Crystal & Symmetry & Case & Method & Result & lab value \\
\hline
Hf₂PtPd & Cmmm, no. 65 & - & TM & electronic density of states near the Fermi level (within about 0.2 eV) 0.895 states/eV per atom; mean carrier speed at the Fermi energy 5.280 10⁵ m/s & - \\
L12 Mn₃Ge & Pm-3m, no. 221 & -2.4% [001] uniaxial strain & PBEsol & calculated VBM–CBM gap 0.00 eV & unstrained Mn3Ge (phase not stated): band gap = 0 eV (a metal, no gap) \\